First-principles data

crystal & system & theory & remark & result \\
\hline
intermediate in the aqueous oxidation of the Si-H bond of Si(OSiH3)(SiH3)2-H (a cluster model of silicon's native oxide) by peracetic acid & 3 further explicit waters, etchant at 1 mol/L, multistep oxidation; at this point: adduct & ωB97M-V/SMD//B3LYP-D4 & - & Si-H Wiberg bond order (bond to the leaving group) 0.89; intrinsic atomic orbital charge on the central Si 0.69 e; intrinsic atomic orbital charge on the leaving H -0.17 e \\
second transition state in the aqueous oxidation of the Si-H bond of Si(OH)F2-H by peracetic acid & 3 further explicit waters, etchant at 1 mol/L, multistep oxidation; at this point: H transfer & ωB97M-V/SMD//B3LYP-D4 & - & Si-H Wiberg bond order (bond to the leaving group) 0.83; intrinsic atomic orbital charge on the central Si 1.72 e; intrinsic atomic orbital charge on the leaving H -0.24 e \\
intermediate in the aqueous cleavage of the Si-H bond of Si(OSiH3)2(SiH3)-H (a cluster model of silicon's native oxide) by F⁻ & 3 further explicit waters, etchant at 1 mol/L, associative path; at this point: adduct & ωB97M-V/SMD//B3LYP-D4 & - & Si-H Wiberg bond order (bond to the leaving group) 0.85; intrinsic atomic orbital charge on the central Si 1.25 e; intrinsic atomic orbital charge on the leaving H -0.21 e; Si-F Wiberg bond order (new bond) 0.39 \\
fourth transition state in the aqueous oxidation of the Si-H bond of Si(OH)F2-H by peracetic acid & 3 further explicit waters, etchant at 1 mol/L, multistep oxidation; at this point: H-O forms, Si-H breaks and O-O breaks & ωB97M-V/SMD//B3LYP-D4 & probably too high, as this functional overestimates saddles with a long O-O bond & Si-H Wiberg bond order (bond to the leaving group) 0.52; intrinsic atomic orbital charge on the central Si 1.78 e; intrinsic atomic orbital charge on the leaving H -0.16 e \\